When Au2AlGaS4 in I-4 is calculated with r²SCAN+rVV10, the orientationally averaged effective hole mass (harmonic average) is 0.460 mₑ. We ran PBEsol on YNbO4 (yttrium niobate) in C2/m (remark: doubtful) and found that its orientationally averaged effective hole mass (harmonic average) is 8.273 mₑ. We ran MS2 on Cs3SO4Cl in P-43m (remark: doubtful) and found that its orientationally averaged effective hole mass (harmonic average) is 6.014 mₑ. We ran r²SCAN on Hg3HfTi2N6 in C2/m and found that its orientationally averaged effective hole mass (harmonic average) is 0.433 mₑ. When Cs2RbAuC4N4 in Cc is calculated with PBEsol (remark: doubtful), the orientationally averaged effective hole mass (harmonic average) is 5.533 mₑ. When BeHgS2 in R3m is calculated with TASK, the orientationally averaged effective hole mass (harmonic average) is 0.515 mₑ. When FrScO2 in P63/mmc is calculated with PBEsol, the orientationally averaged effective hole mass (harmonic average) is 0.784 mₑ, the VRH shear modulus G is 50.82 GPa, the Hill-averaged Young's modulus is 130.6 GPa, the elastic stiffness constant C11 is 219.8 GPa and the elastic stiffness constant C12 is 73.80 GPa. When ZnSiSb2 in I-42d is calculated with PBEsol+D3(BJ), the orientationally averaged effective hole mass (harmonic average) is 0.082 mₑ.